{"formula": "NdCu3Se2S", "sg": "Pnma", "xc": "HSE06+D3", "formation energy [eV per atom]": -1.0}